Calculated properties

| Crystal | Symmetry | System | Theory | Remark | Substitution energy E_sub [eV] |
|---|---|---|---|---|---|
| MgZn6S3Te4 | Cm | I substituting for Te (site 3 of 4), 1 in 12 | r²SCAN+D3(BJ) | doubtful | 1.19 |
| BiInMn₂O₆ | R3 | antimony substitutional on bismuth, 1 out of 4 | r²SCAN-L | doubtful: it includes the strain energy of another functional's geometry | 1.18 |
| Pd₄Ga₃Ge | R3 | lithium substitutional on gallium, 1 out of 12 | hybrid DFT (HSE06) | doubtful: it includes the strain energy of another functional's geometry | -0.43 |
| anti-bixbyite trimagnesium dinitride | - | ruthenium substitutional on magnesium, 1 out of 24 | DFT-PBEsol | - | 4.41 |